Calculated properties

Sc-doped Σ9 (221)[1-10] symmetric tilt grain boundary in bcc Mo (most stable site, one solute atom per 0.89 nm²) was studied in r2SCAN, where its shortest Sc-Mo distance from the solute equals 2.80 Å, its Bader charge of the Sc solute equals 1.49 e and its Voronoi volume of the Sc solute equals 19.9 Å³. Within DD-r2SCAN, the H_i-S_O associate in monoclinic HfO2 (P2_1/c) (on the O site with 3 Hf neighbours at a mean 2.08 Å, net spin 0 μB at charge +3 and 1 μB at charge +2) (remark: it has rearranged away from the named sites; a lower electronic state was found; one charge is never the lowest (negative U); such values missed their lab check) is found to have a relaxation energy (charge +3, from the geometry of charge +2) of 2.52 eV, a Huang Rhys factor (charge +3, from the geometry of charge +2) of 43, an effective phonon energy (charge +3, along the +3/+2 configuration coordinate) of 56 meV, a relaxation energy (charge +2, from the geometry of charge +3) of 2.39 eV, a Huang Rhys factor (charge +2, from the geometry of charge +3) of 75 and an effective phonon energy (charge +2, along the +3/+2 configuration coordinate) of 30 meV. a vacant O site near the interface of orthorhombic-phase HfO2(100) on amorphous SiO2 (4.6 Å into the amorphous SiO2 from interface 2, at a site bonded to 2 Si) was studied in HSE06 (remark: one site in one model), where its net spin moment (charge state +1) equals 1 μB, its shortest distance across the vacancy, Si-Si (charge state +1) equals 4.32 Å and its largest Hirshfeld spin of one atom, on Si (charge state +1) equals 0.70 μB. Within transition-state theory on PBEsol, a single Nb adatom at a close-packed step of Nb(110) (remark: the same calculation in r2SCAN+rVV10 missed its lab check on barriers; the prefactor is assumed, and may be tenfold off) is found to have a rate per path of descending the step by exchange (25 °C) of 4.7e+07 s⁻¹, a rate per path of descending the step by exchange (100 °C) of 3.7e+08 s⁻¹, a rate per path of descending the step by exchange (250 °C) of 4e+09 s⁻¹ and a rate per path of descending the step by exchange (400 °C) of 1.5e+10 s⁻¹. Within rev-vdW-DF2//r2SCAN+rVV10, MoCl5 adsorption on clean P4_2/mnm SnO2(110) (coverage 0.78 per nm², intact) (remark: not checked against measurements; the gap nearly closes, so it's sensitive to the cell and method; depends on the slab's thickness; at best metastable, as a reacted form is lower in r2SCAN+rVV10) is found to have an adsorption energy (negative if bound) of -1.88 eV. H_i defect in amorphous In-Al-Zn oxide, cation ratio In:Al:Zn = 3:1:2 (154-atom sample no. 3, Fermi level at the conduction band minimum, against ½H2) was studied in DD-PBE0 (remark: a learned potential made the glass; not checked against measurements), where its formation energy at the most stable site (charge +1) equals -0.89 eV, its formation energy at the most stable site (charge -1, counting only the hydride at -1) equals 0.33 eV and its formation energy at the most stable site (charge -1, as a hydroxyl beside two trapped electrons) equals -0.19 eV. Within ωB97M-V/C-PCM//B3LYP-D4, HF-mediated Y–O bond scission in the Y2O3 model cluster Y(OH)F(H2O)-OY(OH)2(H2O) in water (3 further explicit waters, etchant at 1 mol/L, a path on which the metal first binds the new group) (remark: this method missed its lab check; the metal has fewer neighbors than in many solids, so may react far more easily than its film; the metal may hold too few waters; ωB97M-V's barriers on metals are below measured ones; forms with a further bridge, which can be much lower, were left out) is found to have a Gibbs energy barrier at 25 °C (largest rise from the reactants or any minimum reached first) of 49.1 kJ/mol and a log10 of the Eyring rate per bond in s⁻¹ (25 °C, 1 mol/L of etchant) of 4.2. A Zn atom (bonded to 4 O; 3.83 Å from the defect) at an O vacancy (charge +2; the missing O was bonded to 3 Ga; nearest metals Ga at 1.6 Å, Ga at 2.1 Å, Ga at 2.7 Å, Ga at 2.7 Å and In at 3.2 Å) in amorphous InGaZnO4 (cooled at 3 K/ps) was studied in r2SCAN (remark: such values missed their lab check; a learned potential made the glass; includes a lasting rearrangement of the glass), where its quadrupole coupling C_Q of ⁶⁷Zn equals 15.2 MHz and its field-gradient asymmetry η equals 0.65. Within r2SCAN, a S_C center in beta-SiC (charge +1, 1 unpaired electron) (remark: sensitive to a small gap between the defect's levels) is found to have a stretching force constant between S and Si (the 4 nearest Si) of 7.4 eV/Å². Within r2SCAN+rVV10//rev-vdW-DF2, Al(EtCp) adsorbed on Al/Ru-terminated RuAl(110) (remark: the same calculation in rev-vdW-DF2 missed its lab check on binding energies; the slab's lower magnetic state isn't used) is found to have a harmonic free energy of adsorption at 10 Pa (200 °C) of -2.36 eV, a harmonic free energy of adsorption at 10 Pa (300 °C) of -2.08 eV and a harmonic free energy of adsorption at 10 Pa (400 °C) of -1.80 eV. Within r2SCAN+rVV10//rev-vdW-DF2, SiCl4 adsorbed on Si-terminated CoSi2(111) precovered with 3.4 (Cp) per nm² (1.49 nm² cell) (remark: the same calculation in rev-vdW-DF2 missed its lab check on clean surfaces; the search may have missed a lower arrangement of the layer) is found to have an adsorption energy (negative if bound) of -0.46 eV. Within harmonic transition-state theory on RPBE//rev-vdW-DF2, the dissociation of adsorbed SiCl4 into adsorbed SiCl3 and Cl on N-covered, Si-terminated tetragonal WSi2(112) (7.2 N nm⁻²) (1.24 nm² cell) (remark: the surface itself rearranges; the barrier may be too high, as the path starts above the reactants' lowest state; the saddle has no imaginary mode on a rigid slab; the layer rearranges into a higher form than its reference, and a lower one may exist; the reactant is unbound in this method, so this means little) is found to have a log10 of the forward rate constant in s⁻¹ (200 °C) of -5.4, a log10 of the forward rate constant in s⁻¹ (300 °C) of -2.3 and a log10 of the forward rate constant in s⁻¹ (400 °C) of -0.1. Within r2SCAN + harmonic transition-state theory, an O vacancy near the amorphous SiO2/β-Ga2O3(-201) interface (5.1 Å into the amorphous SiO2 from interface 1, total charge 0, reaction: Si-Si + H2 → Si-H + H-Si) (remark: one path at one site in one model; only H's modes are counted; no tunnelling; not checked against measurements) is found to have a kinetic isotope effect on the reverse rate, hydrogen over deuterium (at 125 °C) of 2.7 and a kinetic isotope effect on the reverse rate, hydrogen over deuterium (at 400 °C) of 2.0. Within HSE06 on r2SCAN geometries, an O atom (bonded to 1 In and 2 Ga; 3.59 Å from the defect) at interstitial H (charge -1; as a hydroxyl; nearest metals Zn at 2.4 Å, Ga at 2.4 Å, Ga at 2.5 Å, Ga at 2.7 Å and In at 2.9 Å) in amorphous In-Ga-Zn oxide (In:Ga:Zn = 3:2:1) (remark: such values missed their lab check; a learned potential made the glass; metals trap two of the electrons, and in HSE06 such forms are almost never as stable as charge +1; includes a lasting rearrangement of the glass) is found to have a quadrupole coupling C_Q of ¹⁷O of 5.84 MHz. Within HSE06 on r2SCAN geometries, an O atom (neighbours Ga at 1.85 Å (which has 4 O), Ga at 1.88 Å (4 O), Zn at 2.05 Å (5 O); 2.89 Å from the defect) at an O vacancy with one H 3.7 Å away (charge 0; as H on metal; the missing O was bonded to 1 In and 2 Ga; the metals nearest to the vacant site are In at 1.7 Å, Ga at 1.8 Å, In at 2.7 Å, Ga at 2.8 Å and Ga at 3.2 Å) in amorphous In-Ga-Zn oxide (In:Ga:Zn = 1:2:1) (remark: a learned potential made the glass; it may ionize in a larger cell; this form is never the stable one in HSE06) is found to have a net s spin on the atom (in its PAW sphere) of 0.011 electrons and a net p spin on the atom (in its PAW sphere) of 0.055 electrons. The recoil ejection of Cl from the surface of clean Ge(100)-p(2×2) buckled-dimer surface after addition of 1.6 HCl per nm² (kick along the outward normal to the Cl atom, which has 1 Cl-Ge bond to the surface and is outermost, 1.28 nm² cell at 0 K, one trajectory after a recoil of 4.036 eV) was studied in r2SCAN molecular dynamics, where its rise of the Cl (at 13.11 fs) equals 0.58 Å, its rise of the Cl (at 24.1 fs) equals 1.00 Å, its rise of the Cl (at 41.7 fs) equals 1.55 Å, its rise of the Cl (at 61.5 fs) equals 2.03 Å and its rise of the Cl (at 85.7 fs) equals 2.52 Å. Within optB88-vdW on rev-vdW-DF2 geometries, an ordered monolayer of the sulfonic acid C6H6O3S (R-SO3H → RSO3* + H*, R = phenyl, H* on a surface anion) on bare MgO(100) surface (4.55 molecules per nm², 2 per cell) (remark: this kind of calculation missed its lab check; such changes were mostly too negative) is found to have a change in work function on coating (the step in the vacuum level, with no band bending) of 0.12 eV. Within RPBE//r2SCAN+rVV10, the reaction CBr4(g) → CBr3* + Br* (dissociative adsorption; CBr3 goes to the P atom and Br to the In atom) at two bonded surface atoms (bare In and bare P) on clean (110)-oriented InP surface (1.47 nm² cell) (remark: not checked against measurements) is found to have an adsorption energy before reaction (negative if bound) of 0.10 eV and a reaction energy (from the separated reactants to the product) of -1.17 eV. Within HSE06, a Mn_Ti center in rutile TiO2 (charge +1, spin 2, about C1 symmetry, nucleus: O with 1 Mn at 1.96 Å and 2 Ti at 2.19 Å, 1.96 Å from the atom with the most spin) (remark: a lower, rearranged state exists) is found to have a net p spin on the atom (in its PAW sphere) of 0.679 electrons. An Er_Ta center in ferroelectric LiTaO3 (R3c) was studied in HSE06 (remark: a charge may not be stable), where its highest stable charge equals 4 e. A Ga atom (neighbours O at 1.91, 1.91, 1.92 and 1.99 Å; H at 1.64 Å; nearest metal Ga at 2.75 Å; 1.64 Å from the defect) at an O vacancy with one H 2.6 Å away (charge -1; as H on metal; the missing O was bonded to 4 Ga; the metals nearest to the vacant site are Ga at 1.5 Å, Ga at 1.8 Å, Ga at 2.3 Å, Ga at 2.3 Å and Ga at 3.3 Å) in amorphous Ga2O3 was studied in r2SCAN (remark: such values missed their lab check; a learned potential made the glass; metals trap two of the electrons), where its quadrupole coupling C_Q of ⁷¹Ga equals 11.3 MHz and its field-gradient asymmetry η equals 0.50. Pd at the coincidence interface of Mo(110) with Ti-terminated TiN(111) (substituting on the most compressed Mo site, one solute atom per 0.98 nm², matched at 14:13 surface cells, rotated by 0.8°, TiN strained by 0.2% and -2.7%) was studied in r2SCAN (remark: not checked against measurements; an idealized interface, with no sites tried inside the TiN), where its segregation energy from a substitutional site in bulk Mo (negative if bound) equals 0.04 eV. Si on B's site next to a vacancy of B in BN (F-43m) (charge +1, spin 3/2, about Cs symmetry, nucleus: Si with 4 N at 1.65 to 1.71 Å, part of the defect, 4.03 Å from the atom with the most spin) was studied in PBEsol on HSE06 geometries, where its net spin on the atom (in its Voronoi cell) equals 0.007 electrons. Within r2SCAN on r2SCAN+rVV10 geometries, the reaction Si-O + H2S → Si-SH + H-O of one molecule with one Si-O bond in Si42C10O64 model of amorphous silicon oxycarbide containing 9 at.% carbon and no hydrogen (at one 1.66 Å bond picked as typical, with the attacked Si bonded to 3 O and 1 C, and the leaving O to 2 Si at an angle of 129° to the bond) (remark: not checked against measurements; the glass is a bond-switching model) is found to have an energy of the molecule beside the bond before it reacts (relative to the free gas and the empty glass) of -0.11 eV.